Computed values

crystal  symmetry  theory  calculated direct gap E_g,dir [eV]
Mg5BeNiO8  Immm  GW (G0W0 from HSE06)  5.104